First-principles data

ZnAg₂SiTe₄ (I4̄); HSE06 hybrid DFT; calculated band gap: 1.56 eV
ordered Hg₀.₅Zn₀.₅Se (Pnma); HSE06 hybrid DFT; calculated smallest valence-to-conduction band separation at the same k-point: 1.21 eV; calculated E_g^SOC: 1.19 eV; calculated lowest direct energy gap with spin–orbit effects: 1.19 eV
TlMnGeSe3 (P21/m); r2SCAN+rVV10; electronic DOS at the Fermi energy: 0.33 per eV per atom
Ba2HfTiN4 (P4mm); r2SCAN meta-GGA; mean Bader charge on barium atoms: 1.40 e; mean Bader charge on hafnium atoms: 2.26 e; mean Bader charge on titanium atoms: 1.96 e; mean Bader charge on nitrogen atoms: -1.75 e